DFT results

According to r2SCAN, Mn migration along the fcc Cu Σ11 (332)[1-10] symmetric tilt GB (remark: this method missed its lab check) has a relative stability of substitutional Mn (energy above the lowest-energy Mn state there) of 0.00 eV, an excess energy of the Mn_Cu–V_Cu defect complex over the most favorable Mn state there of 0.27 eV and an energy of interstitial or interstitialcy Mn above the most favourable Mn configuration there of 0.75 eV.